FrAgCl2 (space group Cmcm)
functional: r²SCAN+rVV10
ΔE(VB1–VB2): 0.00 eV